First-principles data

Task: estimate the r2SCAN+U result for Ta3W(PO4)6 in R3 (at 300 K).
Answer: a-axis lattice thermal conductivity of a single 100 nm grain 1.5 W/(m·K), grain-interior phonon thermal conductivity parallel to b at 100 nm grain size 1.5 W/(m·K) and lattice thermal conductivity κ_L of an individual 100 nm crystallite along the c axis 1.3 W/(m·K)

Q: What does DFT (r2SCAN) give for HfRuRhSn in I-4m2?
A: The shear modulus G is 97.9 GPa, the E is 253 GPa, the Poisson's ratio is 0.29, the ρ_calc is 12.5 g/cm³, the bulk modulus under hydrostatic loading is 206 GPa and the universal anisotropy index A^U is 0.24.